Calculated properties

[r2SCAN meta-GGA] Pb5Zr2Ti3O15 (Cmm2): rigidity modulus = 49 GPa, elastic modulus (E) = 127 GPa
[r2SCAN meta-GGA] KBiCu2S3 (P-1): rigidity modulus = 16 GPa, elastic modulus (E) = 41 GPa
[r2SCAN meta-GGA] NbVGeC (P-3m1): rigidity modulus = 101 GPa, elastic modulus (E) = 258 GPa
[r²SCAN+rVV10] InTe3 (Cmcm): rigidity modulus = 15 GPa, elastic modulus (E) = 39 GPa
[r2SCAN meta-GGA] Y5Ge2Sb2 (Cmce): rigidity modulus = 38 GPa, elastic modulus (E) = 96 GPa
[r2SCAN meta-GGA] Cu2Ga2Te3S (C2): rigidity modulus = 30 GPa, elastic modulus (E) = 78 GPa
[r2SCAN meta-GGA] Mg3(BO3)2 (Pnnm): rigidity modulus = 86 GPa, elastic modulus (E) = 213 GPa
[r2SCAN meta-GGA] As2S2O9 (P21/c): rigidity modulus = 7 GPa, elastic modulus (E) = 18 GPa
[r²SCAN+rVV10] Sc3Ir2 (P-3m1): rigidity modulus = 44 GPa, elastic modulus (E) = 118 GPa
[r²SCAN+rVV10] Ag2HgSnSeS3 (Cm): rigidity modulus = 12 GPa, elastic modulus (E) = 34 GPa
[r²SCAN+U] SrCu3O4 (Pm-3n): rigidity modulus = 79 GPa, elastic modulus (E) = 202 GPa
[r2SCAN meta-GGA] Ta3W5 (Im-3m): rigidity modulus = 103 GPa, elastic modulus (E) = 274 GPa
[r²SCAN+rVV10] La4Sb2Te (I-42d): rigidity modulus = 31 GPa, elastic modulus (E) = 79 GPa
[r2SCAN meta-GGA] LiTaTeO6 (R3): rigidity modulus = 109 GPa, elastic modulus (E) = 253 GPa
[r²SCAN+rVV10] CsSnS3 (P-1): rigidity modulus = 9 GPa, elastic modulus (E) = 23 GPa
[r2SCAN meta-GGA] Fe2VAl (Fm-3m): rigidity modulus = 164 GPa, elastic modulus (E) = 401 GPa
[r²SCAN+rVV10] Hg5Ga2Te8 (I-4m2): rigidity modulus = 15 GPa, elastic modulus (E) = 39 GPa
[r²SCAN+U] Li5NiMn2O8 (C2/m): rigidity modulus = 87 GPa, elastic modulus (E) = 213 GPa
[r2SCAN meta-GGA] Cr2SiO5 (I41/amd): rigidity modulus = 114 GPa, elastic modulus (E) = 289 GPa
[r²SCAN+rVV10] Li2MgGeTe4 (I-4): rigidity modulus = 11 GPa, elastic modulus (E) = 28 GPa
[r2SCAN meta-GGA] LiGd4CuO8 (Cmmm): rigidity modulus = 64 GPa, elastic modulus (E) = 165 GPa
[r2SCAN meta-GGA] ordered ZnSe0.75S0.25 (R3m): rigidity modulus = 31 GPa, elastic modulus (E) = 81 GPa
[r2SCAN meta-GGA] Fe3GaSn2 (P6/mmm): rigidity modulus = 63 GPa, elastic modulus (E) = 157 GPa
[r2SCAN meta-GGA] MgNi4Zn8 (I4/mmm): rigidity modulus = 52 GPa, elastic modulus (E) = 136 GPa